Within DFT-HSE06, Pt on Al's site in α-Al2O3 (R-3c) (charge -2, spin 1/2, about C1 symmetry, nucleus: O with 3 Al at 1.78 to 1.88 Å, 2.54 Å from the atom with the most spin) (remark: this charge is never the stable one) is found to have an isotropic ¹⁷O hyperfine coupling a of -31.4 MHz, an axial ¹⁷O hyperfine coupling b (A∥ = a + 2b) of -7.42 MHz, a quadrupole coupling eQVzz/h of ¹⁷O of 2.62 MHz, a field-gradient asymmetry η of 0.86, a net spin on the atom (in its Voronoi cell) of 0.048 electrons and a net s spin on the atom (in its PAW sphere) of 0.004 electrons.
Within HSE06 ΔSCF on r²SCAN+rVV10 geometries, a Cl atom (in Cl3Si; bonded to Si, and to Hf of the surface) of reacted SiCl4 (split into Cl3Si (on Hf and O) and Cl (on Hf)) on fluorinated monoclinic HfO2(001), with 7.6 bridging F per nm² (coverage 0.95 per nm²) (remark: its lab check passed, but had no case like this; one of several forms of this termination; the surface is metastable, as it has a lower form; other products may be lower) is found to have a core-level Cl 2p3/2 binding energy (from the vacuum level of the adsorbate-free surface, calibrated to one measured line) of 205.86 eV.
aqueous-phase scission of the silicon–oxygen bond in SiF3-OSiH3 (a molecular model for SiO2) by HF (4 additional explicit H₂O, etchant at 1 mol L⁻¹, associative reaction path) was studied in DLPNO-CCSD(T)/CBS//B3LYP-D4 plus ωB97M-V/SMD solvation (remark: this method missed its lab check; no saddle was found, so a constrained structure stands in for it), where its Gibbs energy of the first transition state relative to the separated reactants (Si-F forms and H transfer, 25 °C) equals 30.0 kJ/mol.
Ge at an interstitial site in RuSi (Pm-3m, cubic) was studied in DFT-r2SCAN (remark: not checked against measurements; it pushes an atom of Si off its site), where its solution energy (against bulk Ge) equals 7.69 eV.
In single atom on free-standing 1L 1H-MoS2 with an opposite-face S divacancy at minimum separation, at 4% biaxial tensile strain was studied in HSE06+rVV10 on r²SCAN+rVV10 geometries (remark: the same calculation in r2SCAN+rVV10 missed its lab check; the saddle is unconfirmed), where its energy relative to the free atom (at the transition state for passing through) equals -2.20 eV and its energy relative to an adatom on the pristine sheet (at the transition state for passing through) equals -0.01 eV.
Within r²SCAN+rVV10, the reaction O(surface) + F2(g) → 2 F(surface) + 1/2 O2(g) on initially bare tetragonal SrTiO3(001), SrO-ended, after replacing 7.4 O per nm² by 2 F each (1.21 nm² cell) (remark: not checked against measurements; a rebuilt layer, which a real surface needn't reach) is found to have a mean reaction energy (from zero up to this coverage) of -5.61 eV.
the reaction Ta(CH3)3Cl2* → Ta(CH2)(CH3)2Cl2* + H* on Si-terminated TaSi2(10-12) precovered with 7.9 Cl per nm² (1.53 nm² cell) was studied in RPBE//rev-vdW-DF2 (remark: the surface itself rearranges; counts from the reactant's rearranged layer; the top may be too high, as its layer is in a higher form than the reactant's; may include a further rebuilding of the surface; it binds differently on the clean surface), where its energy of the transition state less that on the clean surface, both relative to the gas equals 2.02 eV.
Those unreacted O-H bonds that were held in place (4 per cell) around the step O-Ru(C5H5)* + H2O → O-Ru(OH)* + CpH (earlier: RuCp2 binds at O-H and loses Cp as CpH) on Q³ α-cristobalite SiO2(101) surface (4.9 SiOH nm⁻²) (slab model with a cell area of 1.6 nm²) was studied in finite-field PBEsol (remark: not checked against measurements; the product may have lower forms; each bond is taken as a local mode), where its summed infrared intensity of their stretches (after the step, field normal to the surface) equals 27 km/mol.
Within PBEsol (partly with r²SCAN force constants) + T-matrix and Boltzmann transport, Zr on Mg's site in MgO (Fm-3m) (charge +1, 1 unpaired electron, no free-carrier scattering, 1e20 defects/cm³) (remark: the same calculation in r2SCAN missed its lab check on dopants that give free carriers; the defect's scattering is probably a little low; leaves out scattering by the defect's spin or reorientation; sensitive to a small gap between the defect's levels) is found to have a lattice thermal conductivity at 300 K (free paths limited by boundaries to 20 nm) of 16.0 W/(m K), a lattice thermal conductivity at 300 K (free paths limited by boundaries to 100 nm) of 23.8 W/(m K) and a lattice thermal conductivity at 300 K (free paths limited by boundaries to 1000 nm) of 31.0 W/(m K).
tetrakis(dimethylamino)tin on bare nickel (111) (associative (non-dissociative) adsorption at 1.20 nm⁻²) was studied in vdW-DF2 (remark: the same calculation in r2SCAN+rVV10 missed its lab check), where its adsorption energy (negative if bound) equals -2.13 eV.
Within r²SCAN ΔSCF on r²SCAN+rVV10 geometries, a C atom (in CH3; bonded to 3 H, and to In of the surface) of the adsorbed product of the step InMe3 → InMe2* + Me* on clean InP(110) (adsorbed at a surface density of 0.68 × 10¹⁴ per cm²) (remark: not checked against measurements; the product may have lower forms) is found to have a core-level C 1s binding-energy shift (relative to C bonded to 3 H and In in gaseous InMe3) of -1.52 eV, an initial-state part of the C 1s shift (relative to C bonded to 3 H and In in gaseous InMe3) of 0.31 eV and a final-state (screening) part of the C 1s shift (relative to C bonded to 3 H and In in gaseous InMe3) of -1.83 eV.
Within HSE06 on r²SCAN geometries, Ru_i at the core of the undissociated 60° dislocation in Si (Fd-3m, cubic) (Burgers vector 1/2⟨110⟩, line along ⟨110⟩, glide plane (111), core structure: glide set, with a 5/7 ring and its core atoms paired along the line, one defect per 15.4 Å of line) (remark: the same calculation in r2SCAN missed its lab check) is found to have a binding energy to the dislocation (positive if they attract, Fermi level 0.23 eV above the valence band) of 0.98 eV and a binding energy to the dislocation (positive if they attract, Fermi level 0.73 eV above the valence band) of 0.98 eV.
Within DFT-r2SCAN, an O atom (bonded to 2 Ga and 2 Zn; 2.72 Å from the defect) at an O vacancy holding two H (charge 0; as two H on metals; the missing O was bonded to 2 Ga and 1 Zn; nearest metals Ga at 1.7 Å, Ga at 2.0 Å, Zn at 2.4 Å, Zn at 3.0 Å and Zn at 3.3 Å) in a-GaZnO (Ga:Zn = 1:1) (remark: such values missed their lab check; a learned potential made the glass) is found to have a quadrupole coupling C_Q of ¹⁷O of 4.28 MHz and a field-gradient asymmetry η of 0.43.
Within r²SCAN+rVV10, the reaction Sb(CH3)3(g) → Sb(CH3)2* + CH3* (dissociative adsorption; Sb(CH3)2 goes to the As atom and CH3 to the In atom) at two bonded surface atoms (bare In and bare As) on clean (110)-oriented InAs surface (1.57 nm² simulation cell) is found to have a Bader charge of the reacting As atom at the transition state of -0.81 e, a Bader charge of the reacting In atom at the transition state of 0.89 e, a Bader charge of the reacting Sb atom at the transition state of 1.11 e and a Bader charge of the reacting C atom at the transition state of -0.42 e.
Within optB86b-vdW on r²SCAN geometries, Ca diffusion by exchange with a vacancy in RuTi (Pm-3m, cubic) (starting from Ca_Ru + V_Ru, lowest-energy pair with Ca moved to the Ti site) (remark: the same calculation in r2SCAN missed its lab check; a structure wasn't relaxed in its final electronic state; may not be converged with the cell's size; an upper bound) is found to have an activation energy of diffusion at a fixed vacancy concentration of 3.73 eV.
the Si(CH3)3 + CHF3 abstraction channel of the gas-phase SiH(CH3)3 + CF3 reaction was studied in r²SCAN-D4//ωB97X-D3(BJ), where its reaction enthalpy at 298 K equals -43.4 kJ/mol.
A Cd-for-Ga substitution paired with a Zn-for-Ga substitution in GaN (charge 0, spin 1, about C1 symmetry, nucleus: Ga with 4 N at 1.94 to 1.95 Å, 4.77 Å from the atom with the most spin) was studied in PBEsol on HSE06 geometries (remark: the isotropic part lacks core polarization), where its isotropic ⁶⁹Ga hyperfine coupling a equals -17.0 MHz and its axial ⁶⁹Ga hyperfine coupling b (A∥ = a + 2b) equals 0.45 MHz.
Within G0W0@ωB97X-D3(BJ)//ωB97X-D3(BJ), gaseous MoF5(NHtBu) (name: (tert-butylamido)pentafluoromolybdenum) (remark: not checked against measurements) is found to have a binding energy of occupied level 19 (counted from the highest, with levels of like energy grouped) of 17.3 eV, a binding energy of occupied level 20 (counted from the highest, with levels of like energy grouped) of 18.0 eV, a binding energy of occupied level 21 (counted from the highest, with levels of like energy grouped) of 19.6 eV, a binding energy of occupied level 22 (counted from the highest, with levels of like energy grouped) of 23.2 eV, a binding energy of occupied level 23 (counted from the highest, with levels of like energy grouped) of 25.2 eV and a binding energy of occupied level 24 (counted from the highest, with levels of like energy grouped) of 28.6 eV.
An O atom (bonded to 1 In and 2 Ga; 3.81 Å from the defect) at an O vacancy (charge 0; the missing O was bonded to 1 In and 2 Ga; nearest metals Ga at 1.6 Å, In at 1.7 Å, Ga at 2.2 Å, Zn at 2.9 Å and In at 3.1 Å) in amorphous InGaZnO_x (In/Ga/Zn molar ratio 2/3/1) was studied in DFT-r2SCAN (remark: such values missed their lab check; a learned potential made the glass), where its quadrupole coupling C_Q of ¹⁷O equals 4.63 MHz and its field-gradient asymmetry η equals 0.54.
Within DFT-HSE06, Pd at an interstitial site in ordered Hf0.5Zr0.5O2 (P2_1, monoclinic) (atomically ordered alloy) (remark: the guest may have taken a host atom's site) is found to have a distance from the Pd atom to its nearest neighbour, O (charge -2) of 2.38 Å.
Within HISS, a Ga vacancy near the interface of SiO2 on the polar faces of Al0.25Ga0.75N (5.8 Å into the Al0.25Ga0.75N from interface 1, the metal face, (0001), of Al0.25Ga0.75N against SiO2, at a site bonded to 4 N) (remark: one site in one model; a broken-symmetry spin state; the same calculation in HSE06 missed its lab check) is found to have an effective correlation energy U (charge 0) of 0.49 eV.
Within HSE06 on r²SCAN geometries, an O atom (bonded to 2 In and 2 Zn; 3.57 Å from the defect) at interstitial H (charge +1; as a hydroxyl; nearest metals In at 2.5 Å, In at 2.6 Å, Zn at 2.7 Å, In at 2.8 Å and Zn at 2.9 Å) in a-InZnO (In:Zn = 2:1) (remark: such values missed their lab check; a learned potential made the glass) is found to have a quadrupole coupling C_Q of ¹⁷O of -1.53 MHz.
A Ca-for-Ga substitution in β-Ga2O3 (6-fold O-coordinated Ga site, mean distance 2.00 Å, total magnetic moment 2 μB for q = +1 and 1 μB for q = 0, metastable configuration for q = 0) was studied in DFT-HSE06 (remark: such values missed their lab check), where its effective phonon energy (charge +1, along the +1/0 configuration coordinate) equals 29 meV, its relaxation energy (charge 0, from the geometry of charge +1) equals 1.21 eV, its Huang Rhys factor (charge 0, from the geometry of charge +1) equals 29 and its effective phonon energy (charge 0, along the +1/0 configuration coordinate) equals 36 meV.
An Y-for-Al substitution in ordered Ga0.5Al0.5Sb (P-4m2, tetragonal) (atomically ordered alloy) was studied in DD-RSH-CAM, where its distance from the Y atom to its nearest neighbour, Sb (charge 0) equals 2.91 Å and its displacement of the Y atom from the lattice site (charge 0) equals 0.05 Å.
The etch reaction InF3(s) + Hdmae(g) → InF2(dmae)(g) + HF(g) (dmae = 2-dimethylaminoethoxide) of bulk solid phase of InF3 (R-3c) was studied in rev-vdW-DF2//r²SCAN+rVV10 (remark: only r2SCAN+rVV10 has a lab check's verdict), where its overall reaction energy per atom removed equals 2.13 eV.
A Cu-for-Si substitution in beta-SiC (3C polytype, charge -1, spin 1, about C3v symmetry, nucleus: C with 3 Si at 1.84 to 1.86 Å and 1 Cu at 2.02 Å, 2.02 Å from the atom with the most spin, mean of 3 alike) was studied in DD-PBE0 on HSE06 geometries, where its isotropic ¹³C hyperfine coupling a equals 28.5 MHz, its axial ¹³C hyperfine coupling b (A∥ = a + 2b) equals 14.1 MHz and its net spin on the atom (in its Voronoi cell) equals 0.311 electrons.
the aqueous reaction Br2 + SiH(OSiH3)3 → HBr + SiBr(OSiH3)3 (undissociated molecules at 1 mol/L in pure water, no explicit solvent) was studied in ωB97M-V/SMD//B3LYP-D4 (remark: checked against only a few measurements), where its Gibbs energy of reaction at 25 °C equals -196.6 kJ/mol and its electronic energy of reaction equals -197.8 kJ/mol.
An O atom (in C4H10O3P; bonded to P, and to 2 Mo of the surface) of reacted BuPO3H2 (split into C4H10O3P (on Mo) and H (on O)) on (110) surface of molybdenum with a 2×1 superstructure of oxygen in threefold hollows at half-monolayer coverage (adsorbed at a surface density of 0.55 × 10¹⁴ per cm²) was studied in r²SCAN ΔSCF on r²SCAN+rVV10 geometries (remark: not checked against measurements; other products may be lower), where its core-level O 1s binding-energy shift (relative to O bonded to P in gaseous BuPO3H2, after adding the adsorbate-free surface's work function) equals 0.14 eV, its initial-state part of the O 1s shift (relative to O bonded to P in gaseous BuPO3H2, after adding the adsorbate-free surface's work function) equals 3.00 eV and its final-state (screening) part of the O 1s shift (relative to O bonded to P in gaseous BuPO3H2, after adding the adsorbate-free surface's work function) equals -2.86 eV.
Within r²SCAN on HSE06 geometries, an Al-for-Zn substitution paired with a Cu-for-Zn substitution in ZnO (charge +1, spin 1/2, about Cs symmetry, nucleus: O with 1 Cu at 1.92 Å and 3 Zn at 1.99 Å, 1.92 Å from the atom with the most spin) is found to have a quadrupole coupling eQVzz/h of ¹⁷O of -2.19 MHz and a net spin on the atom (in its Voronoi cell) of 0.114 electrons.
Within PBE0-D3(BJ)//ωB97X-D3(BJ), the gas-phase reaction CoCp(CO)2 + Si(OH)(OSiH3)3 → Co(OH)(CO)2 + Si(OSiH3)3(cyclo[CHCHCHCHCH]) (second reactant: a molecular model of a lone silanol; surface modeled: silica) (remark: not checked against measurements; the saddle lies below the separated products; another of the model's groups binds in the highest saddle, which may lie too low) is found to have an activation enthalpy at 298 K (from separated reactants, triplet path) of 146.9 kJ/mol.
The reaction Mg* + 2 F* + Htfac(g) → Mg vacancy + MgF(tfac)(g) + HF(g) (tfac = trifluoroacetylacetonate) at a top Mg atom (originally bonded to 5 F) on (110) facet of MgF2 (in-plane supercell area: 1.58 nm2) was studied in rev-vdW-DF2//r²SCAN+rVV10 (remark: r2SCAN+rVV10 missed its lab check on which materials etch), where its overall reaction energy per atom removed equals 4.69 eV.
a near-interface Ge vacancy in SiO2/Si0.5Ge0.5(001) (Si0.5Ge0.5 pseudomorphic to Si) (distance into Si0.5Ge0.5 from interface 2: 4.9 Å, first coordination shell of 2 Ge and 2 Si) was studied in DFT-HSE06 (remark: one site in one model; this method missed its lab check), where its isotropic Si-29 hyperfine coupling of the atom with the most spin (charge state +1) equals -307.1 MHz.